compound; space group; case; method; remark; result
orthorhombic Mg2AlSi; Amm2; -; r²SCAN-L; -; average volume per atom 19.5 Å3/atom
tetragonal Ti2Ge; I4/mmm; -; PBEsol; -; resistivity ρ at 300 K 45.8 micro-ohm cm
triclinic ordered BeAs0.5P3.5; P1; -; PET-OMAD-S (machine-learned potential); without LO-TO splitting; ω_max(Γ) 580 1/cm
tetragonal HfAlSe; P4/nmm; -; PBEsol; -; "crystallographic density Dx 8.360 g/cm3; avg. NN distance rNN 2.688 Å; cell parameter a 3.652 Å; length of lattice vector c 8.471 Å; average of the 9 shortest interatomic distances from the Hf site 2.856 Å"
tetragonal LaAgOSe; P4/nmm; +1% uniaxial strain along [001]; r²SCAN; -; average volume per atom 20.2 Å3/atom
TiTaW2; Pmmm; -; PBEsol; -; E_form -0.02 eV/atom
tetragonal Cd2SiTe4; I-42m; -; r²SCAN+D4; -; average volume per atom 34.2 Å3/atom
monoclinic cobalt(III) bromide (CoBr3); C2/m; -; rVV10; without LO-TO splitting; ω_max(Γ) 276 1/cm
orthorhombic FrTlInCl3; Cmmm; -; PET-MAD-S 1.6 (machine-learned potential); -; average volume per atom 37.2 Å3/atom
hexagonal NaBaAs; P-6m2; -; PBEsol; -; average volume per atom 30.2 Å3/atom
trigonal Co2AgGa2; P-3m1; -; r²SCAN; -; "crystallographic density Dx 8.113 g/cm3; avg. NN distance rNN 2.440 Å; cell parameter a 4.231 Å; length of lattice vector c 4.822 Å; average of the 8 shortest interatomic distances from the Co site 2.530 Å"
rhombohedral LaNiAl4Ge2; R-3m; -; v2-sregTM; -; density of electronic states g(E) within roughly 0.2 eV on either side of the Fermi level 0.223 states/eV per atom
tetragonal Zr3Sc3Ru2Pt4; I4/mmm; -; SG4; -; average volume per atom 17.3 Å3/atom
orthorhombic WNi2; Immm; +1% biaxial strain in the (001) plane; SevenNet-0 (machine-learned potential); without LO-TO splitting; ω_max(Γ) 224 1/cm
trigonal Ta2TiSi3C6; P3m1; +3.6% shear strain between [0001] and [11-20]; MACE-MPA-0 (machine-learned potential); -; "total energy per atom referenced to zero strain 2.579 meV per atom; tangential stress 1.886 GPa"
tetragonal Ti2Mo2C3; I4/mmm; -; HSE06; doubtful: it includes the strain energy of another functional's geometry; E_form -0.44 eV/atom